DFT results

1. triclinic Sr3Al4O9 (P-1, No. 2): r2SCAN meta-GGA dE_g/dT at room temperature -1.31 meV/K, zero-point motion correction to the bandgap -675 meV, band gap renormalization at room temperature -920 meV, change in band gap from 0 to 300 K -245 meV, average electronic dielectric constant 2.80
2. scheelite-type CaMoO4 (I41/a): r2SCAN meta-GGA dE_g/dT at room temperature -0.86 meV/K, zero-point motion correction to the bandgap -630 meV, band gap renormalization at room temperature -764 meV, change in band gap from 0 to 300 K -134 meV, average electronic dielectric constant 3.70
3. tetragonal CdIn2SiAs4 (I-42m, No. 121): r2SCAN meta-GGA dE_g/dT at room temperature -0.31 meV/K, zero-point motion correction to the bandgap -55 meV, band gap renormalization at room temperature -117 meV, change in band gap from 0 to 300 K -62 meV, average electronic dielectric constant 11.90
4. InGeS3 (P-31m): r2SCAN meta-GGA fixed-lattice el-ph contribution to dE_g/dT at room temperature -0.54 meV/K, band gap ZPR at fixed lattice parameters -141 meV, fixed-lattice el-ph ΔEg(300 K) including ZPR -248 meV
5. trigonal ordered MoTe0.5S1.5 (P3m1, No. 156): r2SCAN meta-GGA fixed-lattice el-ph contribution to dE_g/dT at room temperature -0.15 meV/K, band gap ZPR at fixed lattice parameters -32 meV, fixed-lattice el-ph ΔEg(300 K) including ZPR -61 meV
6. CuAu-ordered Ga2AsP (P-4m2): r2SCAN meta-GGA fixed-lattice el-ph contribution to dE_g/dT at room temperature -0.36 meV/K, band gap ZPR at fixed lattice parameters -58 meV, fixed-lattice el-ph ΔEg(300 K) including ZPR -133 meV
7. rock-salt SrO: r2SCAN meta-GGA dE_g/dT at room temperature -0.38 meV/K, zero-point motion correction to the bandgap -352 meV, band gap renormalization at room temperature -397 meV, change in band gap from 0 to 300 K -45 meV, average electronic dielectric constant 3.50 [expt.: electronic permittivity 3.31 (square of refractive index)]
8. fischesserite Ag3AuSe2: r2SCAN meta-GGA fixed-lattice el-ph contribution to dE_g/dT at room temperature -0.17 meV/K, band gap ZPR at fixed lattice parameters -30 meV, fixed-lattice el-ph ΔEg(300 K) including ZPR -69 meV
9. cubic ordered Hg0.125Cd0.875Te (F-43m, No. 216): r2SCAN meta-GGA thermal-expansion term (dE_g/dT)_TE at room temperature -0.04 meV/K, zero-point lattice expansion (ZPLE) contribution to the band gap ZPR -8 meV, ΔEg(300 K) from thermal expansion (incl. zero-point) -14 meV
10. tetragonal YOF (P4/nmm): r2SCAN meta-GGA thermal-expansion term (dE_g/dT)_TE at room temperature -0.18 meV/K, zero-point lattice expansion (ZPLE) contribution to the band gap ZPR -35 meV, ΔEg(300 K) from thermal expansion (incl. zero-point) -71 meV
11. tetragonal Ga4GeSb2Se (I-42m, No. 121): r2SCAN meta-GGA dE_g/dT at room temperature -0.31 meV/K, zero-point motion correction to the bandgap -43 meV, band gap renormalization at room temperature -109 meV, change in band gap from 0 to 300 K -66 meV, average electronic dielectric constant 14.40
12. orthorhombic Zr2O(PO4)2 (Cmce, No. 64): r2SCAN meta-GGA dE_g/dT at room temperature -0.57 meV/K, zero-point motion correction to the bandgap -714 meV, band gap renormalization at room temperature -793 meV, change in band gap from 0 to 300 K -79 meV, average electronic dielectric constant 3.30